When thermal atomic layer deposition of NiSi2 from Ni(CO)4, followed by SiHCl3 and then H2, on the Si-terminated NiSi2(111) surface (doses: 10 Pa for 2 s then 100 Pa for 10 s then 100 Pa for 10 s, with 5 s purges) is calculated with a mean-field microkinetic model on rev-vdW-DF2 (worse than guessing on published processes) (remark: this model missed its lab check; growth from the precursor alone may be false; the model has no sink for the precursor's carbon, so any that stays limits growth; saturation is unsure, as dense layers rebuild the surface; unlimited, CVD-like growth from an endless supply of gas, off the film's composition), the net Ni growth per cycle (400 °C) is 2.2 atoms/nm² and the net Si growth per cycle (400 °C) is 1.1 atoms/nm². We ran ωB97X-D3(BJ) on gaseous RuOBr2⁺ (doublet, cation of: dibromooxoruthenium) and found that its Hirshfeld charge on the Ru atom is 0.70 e, its Hirshfeld charge on the O atom is -0.05 e, its Hirshfeld charge on each Br atom is 0.17 e, its Hirshfeld spin population on the Ru atom is 0.56, its Hirshfeld spin population on the O atom is -0.12 and its Hirshfeld spin population on each Br atom is 0.28. We ran ωB97X-D3(BJ) on gaseous cyclo[OSiH2OSiH2] and found that its dipole moment is 0.00 D. When polar orthorhombic (Pca21) HfO2 with Y on 6.25% of the cation sites and compensating vacancies on 1.56% of the O sites (stress-free, one quasi-random Hf30Y2O63 cell) is calculated with HSE06 (remark: not checked against measurements), the computed band gap (counting any defect levels) is 5.0 eV. We ran r2SCAN+rVV10 on pyridine adsorbed on GaN(0001), with OH on three in four of the top Ga atoms and H2O on the rest (undissociated, 0.95 molecules/nm²) (remark: not checked against measurements; the slab has an unscreened polarization field; the surface is metastable, as it has a lower form) and found that its adsorption energy (negative if bound) is -0.76 eV. We ran DLPNO-CCSD(T)/CBS//B3LYP-D4 plus ωB97M-V/SMD solvation with no outer waters and a literature proton hydration energy on the dissociation of aqueous [NbO(H3SiO4)(OH)2(H2O)2] into H⁺ and [NbO(H3SiO4)(OH)3(H2O)]⁻ (ligand, in any protonation state: silicate) (remark: the same calculation in ωB97M-V/SMD missed its lab check; the method's mean absolute error on like measurements is 4.4 log units) and found that its pKa at 25 °C is 7.4. We ran detailed balance with unit sticking on r2SCAN+rVV10//rev-vdW-DF2 on PF3 adsorbed on the Al/Ir-terminated IrAl(110) surface (remark: the same calculation in rev-vdW-DF2 missed its lab check on binding energies) and found that its log10 of the desorption rate constant in s⁻¹ (200 °C) is -8.5, its log10 of the desorption rate constant in s⁻¹ (300 °C) is -4.2 and its log10 of the desorption rate constant in s⁻¹ (400 °C) is -1.1. When the reaction cyclo[C(CHCH2)CHCHCHCH]* → cyclo[C(CCH2)CHCHCHCH]* + H* on Ni-terminated δ-Ni2Si(100) (axes b < a < c) is calculated with rev-vdW-DF2 (remark: this method missed its lab check), the activation barrier from the adsorbed reactant is 1.10 eV. We ran r2SCAN on r2SCAN+rVV10 geometries on a C atom (in C9H24HfN3O3; bonded to H, N, C and O) of the adsorbed product of the step O-Hf(NEtMe)3* + O3 → O-Hf(NEtMe)2(NMeCHMe-OOOH)* (earlier: Hf(NEtMe)4 binds at O-H and loses NEtMe as HNEtMe) on α-cristobalite SiO2 (101) with silanol number α_OH = 4.9 nm⁻² (single silanols) (0.61 nm⁻² coverage) (remark: the product may have lower forms) and found that its Bader charge of C (ground state) is 0.77 e, its Bader charge of C (with the core hole, counting its charge) is -0.32 e and its adsorbate's gain of Bader electrons with the core hole (which overstates the charge transfer) is 0.08. When the (111) facet of Al3Sc, Al/Sc-terminated, with adsorbed NH3 (A = 1.16 nm²) is calculated with RPBE//rev-vdW-DF2 (remark: not checked against measurements), the mean adsorption energy per adsorbate (negative if bound) (0.9 per nm²) is -0.65 eV, the mean adsorption energy per adsorbate (negative if bound) (3.4 per nm²) is -0.51 eV, the mean adsorption energy per adsorbate (negative if bound) (4.3 per nm²) is -0.33 eV and the mean adsorption energy per adsorbate (negative if bound) (5.2 per nm²) is -0.20 eV. When a single Mo adatom on Ta(110) covered by one pseudomorphic Ru layer is calculated with PBEsol (remark: the same calculation in r2SCAN+rVV10 missed its lab check on metal adatoms; the adatom is metastable, as it's lower once it enters or rearranges the surface; the clean slab's structure differs between functionals; the added element's arrangement is assumed), the adsorption energy from the free atom (negative if bound) is -6.520 eV. We ran harmonic transition-state theory on rev-vdW-DF2 on the reaction Ti(N(CH3)2)2(Cp)* → Ti(N(CH3)2)2* + (Cp)* on Si-terminated C54-TiSi2(111) (remark: this method missed its lab check on barriers; the surface itself rearranges; the barrier may be too low, as DFT didn't follow the whole path; DFT didn't follow the whole path) and found that its log10 of the backward rate constant in s⁻¹ (300 °C, per site at unit coverages) is 5.3.